r2SCAN predicts that Co<sub>3</sub>FeSc<sub>6</sub>Mg<sub>2</sub> (I4mm) has a ρ of 4.163 g/cc, a ⟨d<sub>NN</sub>⟩ of 2.767 Å, a cell length a of 4.497 Å, a unit-cell parameter c of 21.73 Å, a mean interatomic distance between cobalt and its 8 nearest neighbouring atoms of 2.724 Å and a mean interatomic distance between iron and its 8 nearest neighbouring atoms of 2.716 Å.

r2SCAN predicts that NiLaSc<sub>2</sub> (P4mm) has a ρ of 5.077 g/cc, a ⟨d<sub>NN</sub>⟩ of 2.939 Å, a cell length a of 3.342 Å, a unit-cell parameter c of 8.418 Å and a mean radius of the first coordination shell around the scandium site of 3.272 Å.

HSE06 gives Al3BAs2P2 (Fmm2) a ρ of 3.300 g/cc, a ⟨d<sub>NN</sub>⟩ of 2.179 Å, a cell length a of 7.553 Å, a unit-cell edge length b of 7.605 Å, a unit-cell parameter c of 10.64 Å and a mean interatomic distance between boron and its 4 nearest neighbouring atoms of 2.064 Å.

r2SCAN predicts that Ga<sub>2</sub>In<sub>3</sub>As<sub>4</sub>P (Cm) has a ρ of 5.300 g/cc, a ⟨d<sub>NN</sub>⟩ of 2.492 Å, a cell length a of 21.64 Å, a unit-cell edge length b of 4.149 Å, a unit-cell parameter c of 5.909 Å and an angle between the a and c axes of the conventional cell of 105.8 degrees.

r2SCAN gives Si<sub>3</sub>C (P6<sub>3</sub>mc) a ρ of 2.710 g/cc, a ⟨d<sub>NN</sub>⟩ of 2.029 Å, a cell length a of 3.413 Å, a unit-cell parameter c of 11.69 Å and a mean radius of the first coordination shell around the silicon site of 2.135 Å.

r2SCAN gives SnPdNi<sub>2</sub> (Cmcm) a ρ of 10.34 g/cc, a ⟨d<sub>NN</sub>⟩ of 2.623 Å, a cell length a of 5.470 Å, a unit-cell edge length b of 9.281 Å, a unit-cell parameter c of 4.333 Å and an average of the 14 shortest interatomic distances from the Pd site of 2.841 Å.

r2SCAN gives SOD-MgO a ρ of 2.327 g/cc, a ⟨d<sub>NN</sub>⟩ of 1.968 Å, a cell length a of 5.567 Å and an average of the 4 shortest interatomic distances from the Mg site of 1.968 Å. When MgO (periclase, Fm-3m) is measured, the density is 3.6 g/cm³ (specific gravity).

r2SCAN gives AgMgKTe<sub>2</sub> (I-4m2) a ρ of 4.556 g/cc, a ⟨d<sub>NN</sub>⟩ of 3.044 Å, a cell length a of 4.499 Å, a unit-cell parameter c of 15.36 Å and an average of the 8 shortest interatomic distances from the K site of 3.802 Å.